Simulation summary

TiN(111) terminated by a full O overlayer where the next N plane would sit, with one H per three O, reaction O-H* + Si(nPr)(OMe)3 → O-Si(nPr)(OMe)2* + MeOH (Si(nPr)(OMe)3 = trimethoxy(propyl)silane), at a gas pressure of 10 Pa, in a 0.93 nm² simulation cell | transition-state theory on rev-vdW-DF2//r2SCAN+rVV10 (remark: this method missed its lab check on sticking probabilities; includes a surface proton's move) | Ea(from adsorbed state, 250 °C) in the Arrhenius rate law 0.90 eV | log10 of the surface reaction rate constant relative to the adsorbed state, k in s⁻¹, T = 250 °C 0.8
Mo (110), bare, reaction Ta(NtBu)(NMe2)3 → C10H26N4Ta* + H* (by C-H scission; Ta(NtBu)(NMe2)3 = (tert-butylimido)tris(dimethylamido)tantalum), at a gas pressure of 10 Pa, in a 1.12 nm² simulation cell | transition-state theory on r2SCAN+rVV10 (remark: this method missed its lab check on sticking probabilities; crowded by its periodic images; with estimated vibrations) | Ea(from adsorbed state, 250 °C) in the Arrhenius rate law 0.55 eV | log10 of the prefactor of the reaction from the adsorbed state in s⁻¹ at 250 °C 13.3 | log10 of the surface reaction rate constant relative to the adsorbed state, k in s⁻¹, T = 250 °C 8.1 | log10 kr (reverse reaction, kr in s⁻¹) at 250 °C -1.3 | lg of the reactive collision probability at the surface at 250 °C 0.0
bare (001) face of TiSi2 in the C54 structure (Strukturbericht notation), reaction HfCl4 → HfCl3* + Cl* at a full inhibitor layer of 3-hexyne (bound by hexyne → C6H9* + H*; 2.6 per nm²), less one molecule per cell,, at a gas pressure of 10 Pa, in a 1.57 nm² simulation cell | transition-state theory on r2SCAN+rVV10 (remark: not checked against measurements; from a constrained structure, not a true saddle; the slab has a lower form; with estimated vibrations) | Ea(from adsorbed state, 250 °C) in the Arrhenius rate law 1.05 eV | log10 of the prefactor of the reaction from the adsorbed state in s⁻¹ at 250 °C 13.1 | log10 of the surface reaction rate constant relative to the adsorbed state, k in s⁻¹, T = 250 °C 3.0 | log10 kr (reverse reaction, kr in s⁻¹) at 250 °C 8.2 | log10 of the forward rate per site in s⁻¹ at 250 °C, ignoring the reverse reaction 3.0
β-Si3N4(0001) with mixed OH/NH termination (6.0 and 6.0 groups per nm², respectively), reaction O-H* + Hf(NO3)4 → O-Hf(NO3)3* + HNO3, at a gas pressure of 10 Pa, in a 1.50 nm² simulation cell | transition-state theory on r2SCAN+rVV10 (remark: this method missed its lab check on sticking probabilities; includes a surface proton's move; the slab has a lower form) | Ea(from adsorbed state, 250 °C) in the Arrhenius rate law 0.98 eV | log10 of the prefactor of the reaction from the adsorbed state in s⁻¹ at 250 °C 12.1 | log10 of the surface reaction rate constant relative to the adsorbed state, k in s⁻¹, T = 250 °C 2.7
amorphous SiO2 with 4.1 OH/nm², reaction [C4H12NSi]* + Mo(C6H6)2 → [C4H12NSi]Mo(C6H6)* + C6H6 at a full inhibitor layer of bis(dimethylamino)dimethylsilane (bound by SiMe2(NMe2)2 + H* → SiC4H12N* + C2H7N; 2.1 per nm²), at a gas pressure of 10 Pa, in a 1.45 nm² simulation cell | transition-state theory on r2SCAN+rVV10 (remark: not checked against measurements; from a constrained structure, not a true saddle; one patch of a glass that a learned potential made; the slab has a lower form; with estimated vibrations) | Ea(from adsorbed state, 250 °C) in the Arrhenius rate law 1.75 eV | log10 of the prefactor of the reaction from the adsorbed state in s⁻¹ at 250 °C 12.0 | log10 of the surface reaction rate constant relative to the adsorbed state, k in s⁻¹, T = 250 °C -4.8
Cu (111), bare, reaction HfCl4 → HfCl3* + Cl* at a full inhibitor layer of benzotriazole (bound by benzotriazole → C6H4N3* + ½ H2; 4.7 per nm²), at a gas pressure of 10 Pa, in a 1.48 nm² simulation cell | transition-state theory on r2SCAN+rVV10 (remark: not checked against measurements; from a constrained structure, not a true saddle; with estimated vibrations) | Ea(from adsorbed state, 250 °C) in the Arrhenius rate law 2.15 eV | log10 of the prefactor of the reaction from the adsorbed state in s⁻¹ at 250 °C 12.7 | log10 of the surface reaction rate constant relative to the adsorbed state, k in s⁻¹, T = 250 °C -7.9 | log10 kr (reverse reaction, kr in s⁻¹) at 250 °C 12.4 | log10 of the forward rate per site in s⁻¹ at 250 °C, ignoring the reverse reaction -18.1
Ru (0001), bare, reaction Hf(MeCp)2Me(OMe) → C14H19HfO* + H* (by C-H scission; Hf(MeCp)2Me(OMe) = methoxo(methyl)bis(methylcyclopentadienyl)hafnium) at a full inhibitor layer of aniline (bound by aniline → C6H6N* + ½ H2; 1.9 per nm²), at a gas pressure of 10 Pa, in a 1.57 nm² simulation cell | transition-state theory on r2SCAN+rVV10 (remark: not checked against measurements; with estimated vibrations) | Ea(from adsorbed state, 250 °C) in the Arrhenius rate law 0.29 eV | log10 of the prefactor of the reaction from the adsorbed state in s⁻¹ at 250 °C 10.5 | log10 of the surface reaction rate constant relative to the adsorbed state, k in s⁻¹, T = 250 °C 7.7 | log10 kr (reverse reaction, kr in s⁻¹) at 250 °C 4.9 | lg of the reactive collision probability at the surface at 250 °C -1.4
clean Si0.5Ge0.5(100)-p(2×2) with buckled dimers, reaction GeH4 → GeH3* + H*, at a gas pressure of 10 Pa, in a 1.22 nm² simulation cell | transition-state theory on optB88-vdW//r2SCAN+rVV10 (remark: r2SCAN+rVV10 missed its lab check on sticking probabilities; a lower path may exist; one random arrangement of the alloy) | Ea(from adsorbed state, 250 °C) in the Arrhenius rate law 0.35 eV | log10 of the surface reaction rate constant relative to the adsorbed state, k in s⁻¹, T = 250 °C 9.0 | log10 kr (reverse reaction, kr in s⁻¹) at 250 °C -1.9 | log10 of the forward rate per site in s⁻¹ at 250 °C, ignoring the reverse reaction 1.9
W (110), bare, reaction Mo(CO)6 → Mo(CO)5* + CO* at a full inhibitor layer of butanal (bound by butanal → C4H7O* + ½ H2; 4.0 per nm²), at a gas pressure of 10 Pa, in a 1.48 nm² simulation cell | transition-state theory on rev-vdW-DF2//r2SCAN+rVV10 (remark: not checked against measurements; from a constrained structure, not a true saddle; the inhibitors move aside, over an unknown barrier; with estimated vibrations) | Ea(from adsorbed state, 250 °C) in the Arrhenius rate law 1.29 eV | log10 of the surface reaction rate constant relative to the adsorbed state, k in s⁻¹, T = 250 °C -2.4 | log10 kr (reverse reaction, kr in s⁻¹) at 250 °C -0.5 | log10 of the forward rate per site in s⁻¹ at 250 °C, ignoring the reverse reaction -13.2
amorphous Al2O3 with 7.2 OH/nm², reaction OH* + Hthd → thd* + H2O (Hthd = 2,2,6,6-tetramethyl-3,5-heptanedione (enol)), at a gas pressure of 10 Pa, in a 2.22 nm² simulation cell | transition-state theory on r2SCAN+rVV10 (remark: this method missed its lab check on sticking probabilities; one patch of a glass that a learned potential made; the slab has a lower form) | Ea(from adsorbed state, 250 °C) in the Arrhenius rate law 0.52 eV | log10 of the prefactor of the reaction from the adsorbed state in s⁻¹ at 250 °C 12.1 | log10 of the surface reaction rate constant relative to the adsorbed state, k in s⁻¹, T = 250 °C 7.0 | log10 kr (reverse reaction, kr in s⁻¹) at 250 °C 9.1 | lg of the reactive collision probability at the surface at 250 °C 0.0
amorphous HfO2 with 6.7 OH per nm², reaction O-H* + Hf(NMe2)4 → O-Hf(NMe2)3* + HNMe2 (Hf(NMe2)4 = tetrakis(dimethylamido)hafnium) at a full inhibitor layer of ethanol (bound by EtOH + OH* → C2H5O* + H2O; 5.9 per nm²), less one molecule per cell,, 1.19 nm² cell, gas at 10 Pa | transition-state theory on rev-vdW-DF2//r2SCAN+rVV10 (remark: not checked against measurements; an unconfirmed saddle; one patch of a glass that a learned potential made; with estimated vibrations) | Ea(from adsorbed state, 250 °C) in the Arrhenius rate law 1.15 eV | log10 of the surface reaction rate constant relative to the adsorbed state, k in s⁻¹, T = 250 °C -1.2 | log10 kr (reverse reaction, kr in s⁻¹) at 250 °C 13.0 | lg of the reactive collision probability at the surface at 250 °C -14.6
amorphous Ta2O5 with 4.7 OH per nm², reaction O-H* + Ru(EtCp)(NC4H4) → O-Ru(EtCp)* + pyrrole (Ru(EtCp)(NC4H4) = (ethylcyclopentadienyl)(pyrrolyl)ruthenium), 1.27 nm² cell, gas at 10 Pa | transition-state theory on HSE06-D3(BJ)//r2SCAN+rVV10 (remark: r2SCAN+rVV10 missed its lab check on sticking probabilities; a lower path may exist; one patch of a glass that a learned potential made; the slab has a lower form) | Ea(from adsorbed state, 250 °C) in the Arrhenius rate law 1.43 eV | log10 of the surface reaction rate constant relative to the adsorbed state, k in s⁻¹, T = 250 °C -0.8 | log10 kr (reverse reaction, kr in s⁻¹) at 250 °C 9.6 | lg of the reactive collision probability at the surface at 250 °C -0.9
(OH + H)/Si(100)-(2×1) (1 OH and 1 H per dimer, all OH on the same side of the row), reaction OH* + BuSH → SBu* + H2O (BuSH = butanethiol), at a gas pressure of 10 Pa, in a 1.18 nm² simulation cell | transition-state theory on HSE06-D3(BJ)//r2SCAN+rVV10 (remark: r2SCAN+rVV10 missed its lab check on sticking probabilities) | Ea(from adsorbed state, 250 °C) in the Arrhenius rate law 1.05 eV | log10 of the surface reaction rate constant relative to the adsorbed state, k in s⁻¹, T = 250 °C 1.8 | log10 kr (reverse reaction, kr in s⁻¹) at 250 °C 1.8 | lg of the reactive collision probability at the surface at 250 °C -10.2
amorphous InGaZnO4 with 6.9 OH per nm², reaction OH* + BuSH → SBu* + H2O (BuSH = butanethiol), 1.16 nm² cell, gas at 10 Pa | transition-state theory on optB88-vdW//r2SCAN+rVV10 (remark: r2SCAN+rVV10 missed its lab check on sticking probabilities; one patch of a glass that a learned potential made; the slab has a lower form) | Ea(from adsorbed state, 250 °C) in the Arrhenius rate law 0.28 eV | log10 of the surface reaction rate constant relative to the adsorbed state, k in s⁻¹, T = 250 °C 9.9 | lg of the reactive collision probability at the surface at 250 °C -0.2
hydroxylated m-ZrO2(-111) surface (4.5 bridging OH/nm²), reaction O-H* + Mo(NtBu)2(NMe2)2 → O-Mo(NtBu)2(NMe2)* + HNMe2 (Mo(NtBu)2(NMe2)2 = bis(tert-butylimido)bis(dimethylamido)molybdenum), at a gas pressure of 10 Pa, in a 1.33 nm² simulation cell | transition-state theory on HSE06-D3(BJ)//r2SCAN+rVV10 (remark: r2SCAN+rVV10 missed its lab check on sticking probabilities; a lower path may exist; includes a rearrangement of the surface) | Ea(from adsorbed state, 250 °C) in the Arrhenius rate law 0.75 eV | log10 of the surface reaction rate constant relative to the adsorbed state, k in s⁻¹, T = 250 °C 5.9
amorphous WO3 with 4.1 OH/nm² (model of the native oxide on W), reaction Ru(cymene)(chd) → Ru(cymene)* + chd (Ru(cymene)(chd) = (1,3-cyclohexadiene)(p-cymene)ruthenium), at a gas pressure of 10 Pa, in a 1.46 nm² simulation cell | transition-state theory on rev-vdW-DF2//r2SCAN+rVV10 (remark: this method missed its lab check on sticking probabilities; a lower path may exist; an electron probably moves on adsorption; an upper limit; from a constrained structure, not a true saddle; one patch of a glass that a learned potential made; the adsorbed molecule is an ion; with estimated vibrations) | Ea(from adsorbed state, 250 °C) in the Arrhenius rate law 1.83 eV | log10 of the surface reaction rate constant relative to the adsorbed state, k in s⁻¹, T = 250 °C -4.1
Cu2O(100) with 5.6×10¹⁴ cm⁻² bridging OH (copper native oxide model), reaction RuCp2 → C10H9Ru* + H* (by C-H scission, and then H2O leaves to the gas, taking the surface's OH with it; RuCp2 = bis(cyclopentadienyl)ruthenium), at a gas pressure of 10 Pa, in a 1.43 nm² simulation cell | transition-state theory on optB88-vdW//r2SCAN+rVV10 (remark: r2SCAN+rVV10 missed its lab check on sticking probabilities; a lower path may exist) | Ea(from adsorbed state, 250 °C) in the Arrhenius rate law 1.43 eV | log10 of the surface reaction rate constant relative to the adsorbed state, k in s⁻¹, T = 250 °C -1.0 | log10 kr (reverse reaction, kr in s⁻¹) at 250 °C 10.5 | lg of the reactive collision probability at the surface at 250 °C -10.1